Formula  Space group  System  Functional  Remark  Result
HfZrO4  Pc  Al on Hf's site next to La on Zr's site, polar orthorhombic phase, Hf and Zr in alternate (001) planes, charge -2  r2SCAN  -  QTAIM charge of a single O atom 1.1 Å away from the defect centre -1.44 e; QTAIM charge of a single O atom 1.7 Å away from the defect centre -1.44 e; QTAIM charge of a single O atom 2.6 Å away from the defect centre -1.30 e; QTAIM charge of a single O atom 2.8 Å away from the defect centre -1.33 e; QTAIM charge of a single O atom 3.0 Å away from the defect centre -1.30 e; q_Bader(O) for one atom 3.1 Å from the defect center (lower of 2 distinct values at this distance) -1.43 e
a-SiO2 (4.1 OH/nm²)  -  surface O atom (bonded to Si; accepting an H bond from O; 0.7 Å below the adsorbate-free surface's top heavy atom) beside intact adsorbed OH, coverage 0.69 per nm²  r²SCAN on r²SCAN+rVV10 geometries  one small patch, and a learned potential made the glass; the surface is metastable, as it has a lower form; a bond of the surface opens  Q_Bader of O (ground state) -0.88 e; on-site spin magnetic moment μ_s of O (ground state, no core hole) 0.69 Bohr magnetons